Calculated properties

Fe₅Co₂Ni₃ (space group P4/mmm, no. 123), under +1.12% shear between [001] and [110]
functional: DFT-PBEsol
density of states within about 0.2 eV of the Fermi level: 0.935 states/eV per atom
spin polarisation near the Fermi level: -29.40 %
largest spin moment on one atom: 2.547 μB
energy relative to the unstrained cell: 0.560 meV/atom
shear stress: 1.475 GPa

AuBiTe₂ (space group P3m1, no. 156)
functional: DFT-r2SCAN
density of states within about 0.2 eV of the Fermi level: 0.247 states/eV per atom

AuCu₃Ge₄ (space group P2/m, no. 10)
functional: DFT-PBE
density of states within about 0.2 eV of the Fermi level: 0.342 states/eV per atom

ordered ZrSe₀.₅Te₁.₅ (space group P3m1, no. 156)
functional: PBE+D3(BJ)
remark: doubtful
density of states within about 0.2 eV of the Fermi level: 0.316 states/eV per atom

Ti₂TaW₃ (space group P3m1, no. 156)
functional: DFT-r2SCAN
density of states within about 0.2 eV of the Fermi level: 0.962 states/eV per atom

CeSb (space group Fm-3m), +2% biaxial strain in the (001) plane
functional: DFT-PBEsol
remark: doubtful
density of states within about 0.2 eV of the Fermi level: 3.418 states/eV per atom
spin polarisation near the Fermi level: 89.04 %

CaBi₂Pb (space group P4/mmm, no. 123), -0.5% axial strain in the [100] direction
functional: DFT-r2SCAN
density of states within about 0.2 eV of the Fermi level: 0.524 states/eV per atom
mean Fermi velocity: 7.344 10⁵ m/s
energy relative to the unstrained cell: 0.080 meV/atom
uniaxial stress, positive in tension: -0.095 GPa

Co₂Cu (space group P3̄m1, no. 164)
functional: DFT-PBE
density of states within about 0.2 eV of the Fermi level: 0.711 states/eV per atom
mean Fermi velocity: 3.837 10⁵ m/s
spin polarisation near the Fermi level: -53.81 %
largest spin moment on one atom: 1.616 μB

ordered TaAs₀.₅P₀.₅ (space group Imm2, no. 44), under biaxial strain of -2.25% in the (001) plane, other dimensions fixed
functional: PBE+SOC
remark: doubtful
density of states within about 0.2 eV of the Fermi level: 0.117 states/eV per atom

Co₂Ni₂SiGe₃ (space group Pm, no. 6), -0.8% (001) biaxial strain
functional: DFT-PBEsol
density of states within about 0.2 eV of the Fermi level: 0.371 states/eV per atom
energy relative to the unstrained cell: 1.596 meV/atom
mean in-plane stress, positive in tension: -2.346 GPa

Hf2SnSe6 (space group Immm), at 4 GPa
functional: DFT-r2SCAN
density of states within about 0.2 eV of the Fermi level: 0.380 states/eV per atom

TaAg3 (space group Pm-3m)
functional: DFT-PBE
density of states within about 0.2 eV of the Fermi level: 1.820 states/eV per atom
mean Fermi velocity: 2.157 10⁵ m/s
elastic constant C11: 120.7 GPa
elastic constant C12: 124.5 GPa
elastic constant C44: 46.55 GPa

double perovskite Ba₂FeWO₆ (space group Fm3̄m, no. 225)
functional: DFT-PBEsol
density of states within about 0.2 eV of the Fermi level: 0.224 states/eV per atom
spin polarisation near the Fermi level: -100 %
shear modulus (Hill average): 74.32 GPa
Young's modulus (Hill average): 191.8 GPa
elastic constant C11: 229.9 GPa
elastic constant C12: 113.9 GPa

CoPdCu (space group P3̄m1, no. 164), -0.75% (0001) biaxial strain
functional: LAK
density of states within about 0.2 eV of the Fermi level: 0.648 states/eV per atom
spin polarisation near the Fermi level: -57.25 %
largest spin moment on one atom: 2.089 μB

Si₂CGe (space group Pmn2₁, no. 31), -0.75% (001) biaxial strain
functional: GFN1-xTB (tight binding)
density of states within about 0.2 eV of the Fermi level: 0.066 states/eV per atom
energy relative to the unstrained cell: 1.077 meV/atom
mean in-plane stress, positive in tension: -1.397 GPa

V2Se5 (space group I4/mmm), at 4 GPa
functional: DFT-PBE
density of states within about 0.2 eV of the Fermi level: 0.678 states/eV per atom